{"formula": "an O vacancy near the interface of orthorhombic HfO2(100) on amorphous SiO2", "case": "5.8 Å into the orthorhombic HfO2 from interface 1, at a site bonded to 3 Hf", "xc": "TASK", "remark": "one site in one model; the same calculation in HSE06 missed its lab check", "trap energy above the o-HfO2 valence band maximum, +2/+1 transition [eV]": 3.25, "trap energy above the o-HfO2 valence band maximum, +1/0 transition [eV]": 3.75, "trap energy above the o-HfO2 valence band maximum, 0/-1 transition [eV]": 4.92, "trap energy above the o-HfO2 valence band maximum, -1/-2 transition [eV]": 4.89}